Computed values

| crystal | space group | method | remark | formation energy [eV per atom] | measured |
|---|---|---|---|---|---|
| MnZnS2 | Cm | LDA | - | -0.79 | - |
| Ba2SbNbO6 | Pmm2 | PBE | doubtful: it includes the strain energy of another functional's geometry | -2.35 | - |
| TiIr3Si3Ge | Pm | PBE | - | -0.57 | - |
| monoclinic WTiS3Se | Cm | PBE+D3(BJ) | - | -0.97 | - |
| monoclinic Li2TaSbN4 | C2/m | MACE-MPA-0 (machine-learned potential) | - | -0.47 | - |
| ThWB4 | Cmmm | PBEsol | - | -0.59 | - |
| orthorhombic HfTa3O8 | Cmmm | r2SCAN | doubtful: it includes the strain energy of another functional's geometry | -2.86 | - |
| corundum-type V2O3 | R-3c | LDA | doubtful: it includes the strain energy of another functional's geometry | -2.70 | formation enthalpy = -1238 kJ/mol (Al2O3 type) |
| orthorhombic SnSrHf2O6 | Amm2 | PBEsol | doubtful: it includes the strain energy of another functional's geometry | -2.94 | - |
| YPt2InBi | P4/nmm | PET-MAD-S 1.6 (machine-learned potential) | doubtful: it relaxed to a cell whose proportions differ from the given one's by over 8% | -0.64 | - |
| orthorhombic SrBi | Cmcm | PBE | - | -0.71 | - |
| trigonal MgZn7O8 | P3m1 | PBE | doubtful: it includes the strain energy of another functional's geometry | -1.58 | - |